{"formula": "CdCl6Sn", "sg": "P312", "xc": "DFT (PBEsol)", "remark": "without LO-TO splitting", "top zone-centre optical mode [cm⁻¹]": 301}
{"formula": "BiIrO4", "sg": "C2/c", "xc": "r2SCAN meta-GGA", "DOS within ~0.4 eV of EF [states/eV per atom]": 0.554}
{"formula": "Mg2MnO6W", "sg": "P21/c", "xc": "DFT (PBEsol)", "mean bond length between the Mg site and its 8 nearest neighbours [angstrom]": 2.349}
{"formula": "BaNaTe3Y", "sg": "Cmcm", "case": "on the lattice of BaYAgTe3", "xc": "TASK", "computed bandgap energy [eV]": 1.84}
{"formula": "Nb6TaZr", "sg": "Amm2", "case": "+3.6% shear strain between [001] and [010]", "xc": "HSE06 hybrid DFT", "DOS within ~0.2 eV of EF [states/eV per atom]": 1.088, "ΔE vs. the undeformed cell [meV/atom]": 1.930, "shearing stress (τ) [GPa]": 0.988}
{"formula": "Na5InF8", "sg": "R-3m", "xc": "DFT (PBEsol)", "bulk modulus K [GPa]": 37}
{"formula": "Al2Cu4NiTi", "sg": "Pmmm", "case": "-1% biaxial strain in the (010) plane", "xc": "r2SCAN meta-GGA", "average volume per atom [Å³/atom]": 12.6}
{"formula": "Cs2NiO6Te", "sg": "P-3m1", "case": "at 12 GPa", "xc": "DFT-LDA", "computed bandgap energy [eV]": 1.52}
{"formula": "H7NSSi2", "sg": "Cc", "case": "-0.75% biaxial strain in the (001) plane", "xc": "DD-r2SCANH", "remark": "doubtful: the cells may differ in a second way, such as a distortion that only some of them made, so their differences needn't come from the stated change", "computed bandgap energy [eV]": 5.12}
{"formula": "Ag2Pd4Zn3", "sg": "Immm", "xc": "r2SCAN meta-GGA", "calculated density [g cm⁻³]": 10.37, "⟨dNN⟩ [angstrom]": 2.610, "a [angstrom]": 2.931, "lattice constant b [angstrom]": 8.684, "c-axis lattice parameter [angstrom]": 10.54, "mean bond length between the Zn site and its 12 nearest neighbours [angstrom]": 2.729}
{"formula": "ordered Mg0.25Zn0.75S0.5Se0.5", "sg": "R3m", "xc": "MACE-MPA-0 (machine-learned potential)", "average volume per atom [Å³/atom]": 22.8}
{"formula": "carbon diselenide", "sg": "P42/mnm", "case": "+2.25% shear strain between [110] and [001]", "xc": "LAK", "me* [m_e]": 1.24}
{"formula": "ZnNi5", "sg": "Cmmm", "xc": "optPBE-vdW", "magnetization M [μ_B/atom]": 0.30}
{"formula": "ErKO2", "sg": "R-3m", "xc": "DFT (PBEsol)", "remark": "doubtful: the cells may be in different spin or electronic states, so their differences needn't come from the stated change", "a [angstrom]": 3.422, "calculated density [g cm⁻³]": 6.372, "⟨dNN⟩ [angstrom]": 2.399, "minimum first-shell distance around K [angstrom]": 2.760, "distance from K to its farthest first-shell neighbor [angstrom]": 2.760, "measured": "a = 3.43, c = 18.58 Å (α-NaFeO2 type, X-ray powder diffraction), density 6.25 g/cm³ (α-NaFeO2 type, X-ray density)"}
{"formula": "AlCl2Ge8H19N2", "sg": "P21", "xc": "HSE06+D3", "average volume per atom [Å³/atom]": 16.1}
{"formula": "Pb3SSe3Zn", "sg": "Cm", "xc": "r2SCAN meta-GGA", "hole conductivity effective mass (directional harmonic mean) [m_e]": 0.432, "modulus of rigidity (Hill average) [GPa]": 13.82, "VRH Young's modulus [GPa]": 35.61, "Poisson's ratio (Voigt–Reuss–Hill average)": 0.289, "polycrystalline longitudinal sound velocity [km s⁻¹]": 2.585}
{"formula": "AlCu2Ti", "sg": "Pm-3m", "xc": "SevenNet-l3i5 (machine-learned potential)", "modulus of rigidity (Hill average) [GPa]": 22.97, "VRH Young's modulus [GPa]": 64.75, "highest phonon frequency at q = 0 for the cell used in the calculation [cm⁻¹]": 304.4, "relative energy vs. Fm-3m ordering [meV/atom]": 82.25, "Poisson's ratio (Voigt–Reuss–Hill average)": 0.409}
{"formula": "HfAl2Ga6", "sg": "P6/mmm", "xc": "r2SCAN-L", "remark": "doubtful: the k-mesh, or the interpolation on it, may be too coarse", "DOS within ~0.2 eV of EF [states/eV per atom]": 0.431}
{"formula": "ordered Mg0.125Zn0.875S0.875Se0.125", "sg": "P3m1", "xc": "PET-MAD-S 1.6 (machine-learned potential)", "formation energy per atom [eV/atom]": -1.06}
{"formula": "Ge2MgRh2Y", "sg": "P-3m1", "xc": "HSE06 hybrid DFT", "remark": "without LO-TO splitting", "top zone-centre optical mode [cm⁻¹]": 339}
{"formula": "Au4Sn2BiSb", "sg": "P2", "xc": "rMS-RPBEl", "DOS within ~0.4 eV of EF [states/eV per atom]": 0.456}
{"formula": "C4H9N7", "sg": "P21/m", "xc": "rVV10", "formation energy per atom [eV/atom]": -0.02}
{"formula": "AgAs2Rb5", "sg": "R-3m", "xc": "r2SCAN meta-GGA", "lowest optical-branch frequency at the BZ center (negative for an imaginary mode) [cm⁻¹]": 36.77}
{"formula": "Hf2MoSi2", "sg": "C2/m", "xc": "r2SCAN meta-GGA", "DOS within ~0.2 eV of EF [states/eV per atom]": 0.477}